| Crystal | Space group | Case | Functional | Remark | Result |
|---|---|---|---|---|---|
| rutile GeO2 | - | point defect Au_i, lowest-energy state along the hop path | HSE06 | not checked against measurements | charge-state +3 relaxation volume, Fermi level pinned to the valence band edge 26.0 Å^3; charge-state +3 relaxation volume, Fermi level pinned to the conduction band edge 51.3 Å^3 |
| cubic O3Sc2 | - | V_Sc–Sn_Sc complex, lowest-energy state along the hop path | PBEsol | a rival form or path lies close; not checked against measurements | charge-state -2 relaxation volume, Fermi level pinned to the valence band edge 8.4 Å^3; charge-state -2 relaxation volume, Fermi level pinned to the conduction band edge 6.5 Å^3 |
| cubic AlAs | - | point defect S_As, charge-state-specific ground-state geometry | DD-r2SCAN | not checked against measurements | charge-state +1 relaxation volume, Fermi level pinned to the valence band edge -5.6 Å^3; charge-state +1 relaxation volume, Fermi level pinned to the conduction band edge -8.5 Å^3; rate of change of the formation energy with equibiaxial tensile strain in (001), charge +1, Fermi level at the top of the valence band 29 meV/%; first derivative of the defect formation energy with respect to tensile strain, [110] uniaxial stress, q = +1, Fermi level pinned at the top of the valence band 14 meV/% |
| c-BN | - | V_B–Sn_B complex, lowest-energy state along the hop path | r2SCAN | not checked against measurements | charge-state -2 relaxation volume, Fermi level pinned to the valence band edge 17.1 Å^3; charge-state -2 relaxation volume, Fermi level pinned to the conduction band edge 16.0 Å^3 |
| monoclinic HfO2 | P21/c, No. 14 | N_i–Nb_Hf complex, charge-state-specific ground-state geometry | DD-r2SCAN | the pair may not be bound; not checked against measurements | charge-state +3 relaxation volume, Fermi level pinned to the valence band edge -0.4 Å^3; charge-state +3 relaxation volume, Fermi level pinned to the conduction band edge 3.4 Å^3 |
| zincblende GaP | - | point defect Pt_Ga, charge-state-specific ground-state geometry | HSE06 | the spin is unsure; not checked against measurements | charge-state -1 relaxation volume, Fermi level pinned to the valence band edge -3.4 Å^3; charge-state -1 relaxation volume, Fermi level pinned to the conduction band edge -0.2 Å^3; min. slope of formation energy vs. (001) biaxial tensile strain across orientational variants of the defect, q = -1, E_F = VBM -134 meV/%; max. slope of formation energy vs. (001) biaxial tensile strain across orientational variants of the defect, q = -1, E_F = VBM 99 meV/%; strain derivative of the defect formation energy for uniaxial stress along [110] (tensile strain positive), charge state -1, E_F at the VBM, minimum over defect orientations -66 meV/%; maximum strain derivative of the defect formation energy over orientations, uniaxial tension along [110], charge state -1, Fermi level at the VBM 48 meV/% |
| α-Al2O3 | R-3c | interstitial C, in its lowest form at each charge | DD-r2SCAN | not checked against measurements | relaxation volume in charge state 0 11.5 Å^3; strain derivative of the formation energy in charge state 0 under tensile biaxial strain in the (001) plane -370 meV/%; rate of change of the formation energy with uniaxial-stress tensile strain along [100], q = 0, lowest value over orientations -175 meV/%; strain sensitivity of the defect formation energy under [100] uniaxial tensile stress, signed maximum over orientations (q = 0) -57 meV/% |
| quartz (O2Si) | P3221, No. 154 | Na_i–C_O complex, charge-state-specific ground-state geometry | r2SCAN | not checked against measurements | charge-state -1 relaxation volume, Fermi level pinned to the valence band edge 26.5 Å^3; charge-state -1 relaxation volume, Fermi level pinned to the conduction band edge 11.6 Å^3; rate of change of the formation energy with equibiaxial tensile strain in (001), charge -1, Fermi level at the top of the valence band -110 meV/%; strain derivative of the defect formation energy for uniaxial stress along [100] (tensile strain positive), charge state -1, E_F at the VBM, minimum over defect orientations -65 meV/%; maximum strain derivative of the defect formation energy over orientations, uniaxial tension along [100], charge state -1, Fermi level at the VBM -24 meV/% |
| wurtzite GaN | P63mc | Fe on Ga's site next to Sn on Ga's site, in its lowest form at each charge | HSE06 | not checked against measurements | relaxation volume in charge state 0 9.0 Å^3; strain derivative of the formation energy in charge state 0 under tensile biaxial strain in the (001) plane -191 meV/%; rate of change of the formation energy with uniaxial-stress tensile strain along [100], q = 0, lowest value over orientations -73 meV/%; strain sensitivity of the defect formation energy under [100] uniaxial tensile stress, signed maximum over orientations (q = 0) -61 meV/% |
| Co | Fm-3m, No. 225 | point defect Br_i, ferromagnetic, lowest-energy site, Br coordinated by 6 Co, host Co relaxed off the lattice sites | RPBE | rough, from a coarse k-mesh | relaxation volume 25.6 Å^3 |
| face-centered cubic Ag | - | V_Ag–Nb_Ag complex, lowest-energy state along the hop path | PBEsol | a rival form or path lies close; this method missed its lab check | relaxation volume -4.1 Å^3 |
| HfO4Zr | Pc, No. 7 | Ta_Hf–Mg_Hf complex, ordered phase of the alloy, minimum-energy defect configuration at each q | r2SCAN | not checked against measurements | charge-state -1 relaxation volume, Fermi level pinned to the valence band edge -1.7 Å^3; charge-state -1 relaxation volume, Fermi level pinned to the conduction band edge -3.8 Å^3; rate of change of the formation energy with equibiaxial tensile strain in (001), charge -1, Fermi level at the top of the valence band 50 meV/%; first derivative of the defect formation energy with respect to tensile strain, [100] uniaxial stress, q = -1, Fermi level pinned at the top of the valence band 27 meV/% |
| NTi2 | P42/mnm, No. 136 | phosphorus hopping between interstitial positions, P substitutional on a N site by kick-out in the ground state, highest saddle of [001] migration, P coordinated by 6 Ti + 2 N | r2SCAN | rough, from a coarse k-mesh | relaxation volume 12.3 Å^3 |
| cubic diamond (C) | - | C_i–Mg_C complex, charge-state-specific ground-state geometry | HSE06 | - | charge-state -1 relaxation volume, Fermi level pinned to the valence band edge 19.2 Å^3; charge-state -1 relaxation volume, Fermi level pinned to the conduction band edge 18.3 Å^3; min. slope of formation energy vs. (001) biaxial tensile strain across orientational variants of the defect, q = -1, E_F = VBM -1194 meV/%; max. slope of formation energy vs. (001) biaxial tensile strain across orientational variants of the defect, q = -1, E_F = VBM -588 meV/%; strain derivative of the defect formation energy for uniaxial stress along [110] (tensile strain positive), charge state -1, E_F at the VBM, minimum over defect orientations -649 meV/%; maximum strain derivative of the defect formation energy over orientations, uniaxial tension along [110], charge state -1, Fermi level at the VBM -232 meV/% |
| MgO | Fm-3m | interstitial Fe, in the lowest form on its migration path | PBEsol | a rival form or path lies close; not checked against measurements | relaxation volume in charge state 0 27.9 Å^3 |
| Si-I | - | N_i–Te_Si complex, charge-state-specific ground-state geometry | r2SCAN | - | charge-state +1 relaxation volume, Fermi level pinned to the valence band edge 22.2 Å^3; charge-state +1 relaxation volume, Fermi level pinned to the conduction band edge 19.4 Å^3; min. slope of formation energy vs. (001) biaxial tensile strain across orientational variants of the defect, q = +1, E_F = VBM -198 meV/%; max. slope of formation energy vs. (001) biaxial tensile strain across orientational variants of the defect, q = +1, E_F = VBM -113 meV/%; strain derivative of the defect formation energy for uniaxial stress along [110] (tensile strain positive), charge state +1, E_F at the VBM, minimum over defect orientations -146 meV/%; maximum strain derivative of the defect formation energy over orientations, uniaxial tension along [110], charge state +1, Fermi level at the VBM -21 meV/% |
| zinc-blende GaAs | F-43m | As on Ga's site next to Mg on Ga's site, in its lowest form at each charge | HSE06 | - | relaxation volume in charge state 0 13.8 Å^3; biaxial strain coefficient of the defect formation energy ((001) plane, tensile positive), lowest value over all orientations, charge state 0 -72 meV/%; maximum dE_f/dε over defect orientations for biaxial tensile strain in the (001) plane, charge state 0 -71 meV/%; rate of change of the formation energy with uniaxial-stress tensile strain along [110], q = 0, lowest value over orientations -47 meV/%; strain sensitivity of the defect formation energy under [110] uniaxial tensile stress, signed maximum over orientations (q = 0) -24 meV/% |
| AlRh | Pm-3m, No. 221 | phosphorus hopping between interstitial positions, P adjacent to 3 Al and 2 Rh at the highest saddle of the three-dimensional diffusion path, with host Al shifted out of lattice positions | r2SCAN | rough, from a coarse k-mesh | relaxation volume 25.6 Å^3 |
| rhombohedral AlLaO3 | R-3c, No. 167 | N_O–Ca_La complex, charge-state-specific ground-state geometry | r2SCAN | rough, as the host's stress is far from linear; not checked against measurements | charge-state +2 relaxation volume, Fermi level pinned to the valence band edge 6.4 Å^3; charge-state +2 relaxation volume, Fermi level pinned to the conduction band edge 4.5 Å^3; rate of change of the formation energy with equibiaxial tensile strain in (001), charge +2, Fermi level at the top of the valence band -166 meV/%; strain derivative of the defect formation energy for uniaxial stress along [100] (tensile strain positive), charge state +2, E_F at the VBM, minimum over defect orientations -145 meV/%; maximum strain derivative of the defect formation energy over orientations, uniaxial tension along [100], charge state +2, Fermi level at the VBM 65 meV/% |
| CuAu-I ordered InGaAs2 | P-4m2 | Pd on Ga's site, an ordered alloy, in its lowest form at each charge | r2SCAN | the spin is unsure; not checked against measurements | relaxation volume in charge state 0 -2.2 Å^3; strain derivative of the formation energy in charge state 0 under tensile biaxial strain in the (001) plane -79 meV/%; lower limit over orientations of the formation energy vs. tensile strain slope, [100] uniaxial stress in the tetragonal setting, charge 0 -74 meV/%; maximum strain derivative of the defect formation energy over orientations, uniaxial tension along [100] of the tetragonal cell, charge state 0 -4 meV/% |
| beta-Ga2O3 | C2/m, No. 12 | V_Ga–Ti_Ga complex, charge-state-specific ground-state geometry | DD-r2SCAN | not checked against measurements | charge-state -2 relaxation volume, Fermi level pinned to the valence band edge 2.7 Å^3; charge-state -2 relaxation volume, Fermi level pinned to the conduction band edge -11.7 Å^3; rate of change of the formation energy with equibiaxial tensile strain in (001), charge -2, Fermi level at the top of the valence band 32 meV/%; first derivative of the defect formation energy with respect to tensile strain, [100] uniaxial stress, q = -2, Fermi level pinned at the top of the valence band -90 meV/% |
| 2H-AlN | - | Y_Al–Si_Al complex, charge-state-specific ground-state geometry | DD-r2SCAN | not checked against measurements | charge-state -1 relaxation volume, Fermi level pinned to the valence band edge 14.0 Å^3; charge-state -1 relaxation volume, Fermi level pinned to the conduction band edge 7.0 Å^3; rate of change of the formation energy with equibiaxial tensile strain in (001), charge -1, Fermi level at the top of the valence band -402 meV/%; strain derivative of the defect formation energy for uniaxial stress along [100] (tensile strain positive), charge state -1, E_F at the VBM, minimum over defect orientations -183 meV/%; maximum strain derivative of the defect formation energy over orientations, uniaxial tension along [100], charge state -1, Fermi level at the VBM -91 meV/% |
| monoclinic O2Zr | - | Ti_Zr–F_O complex, charge-state-specific ground-state geometry | r2SCAN | not checked against measurements | charge-state +1 relaxation volume, Fermi level pinned to the valence band edge -6.0 Å^3; charge-state +1 relaxation volume, Fermi level pinned to the conduction band edge -5.8 Å^3; rate of change of the formation energy with equibiaxial tensile strain in (001), charge +1, Fermi level at the top of the valence band 119 meV/%; first derivative of the defect formation energy with respect to tensile strain, [100] uniaxial stress, q = +1, Fermi level pinned at the top of the valence band 54 meV/% |
| hexagonal La2O3 | P-3m1, No. 164 | O_i–Ge_La complex, charge-state-specific ground-state geometry | r2SCAN | not checked against measurements | charge-state -1 relaxation volume, Fermi level pinned to the valence band edge 7.3 Å^3; charge-state -1 relaxation volume, Fermi level pinned to the conduction band edge 7.0 Å^3; rate of change of the formation energy with equibiaxial tensile strain in (001), charge -1, Fermi level at the top of the valence band 89 meV/%; strain derivative of the defect formation energy for uniaxial stress along [100] (tensile strain positive), charge state -1, E_F at the VBM, minimum over defect orientations 10 meV/%; maximum strain derivative of the defect formation energy over orientations, uniaxial tension along [100], charge state -1, Fermi level at the VBM 21 meV/% |